Calculated properties

When Co5MnPt2 in I4/mmm, no. 139 is calculated with MACE-MPA-0 (machine-learned potential), the energy of formation is -0.08 eV/atom.